Relaxed structures from a DFT study of the gas-phase protolysis ReF6 + HCOOH → Re(HCOO)F5 + HF

They can include metastable forms and fragments. Learned potentials proposed many of the starting structures.

A free molecule (1 C, 5 F, 1 H, 2 O and 1 Re atoms, doublet), relaxed in ωB97X-D3(BJ):
10
pbc="F F F"
Re -0.129 0.578 0.444
F 1.429 1.319 -0.221
F 0.731 0.087 1.976
F -1.656 -0.301 1.001
F -0.449 2.039 1.562
F -1.128 1.668 -0.625
O -0.36 -0.395 -1.433
C 0.313 -1.401 -1.076
H 0.505 -2.26 -1.736
O 0.744 -1.333 0.109
